Simulation summary

With PBEsol on rescaled r²SCAN geometries, we obtain for C migration by the interstitial mechanism in MoP (space group P-6m2) (remark: not checked against measurements) an energy barrier to diffusion parallel to the (001) plane uncorrected for zero-point vibrations of 1.25 eV and an activation energy for migration in the (001) plane including r2SCAN zero-point energy of 1.25 eV.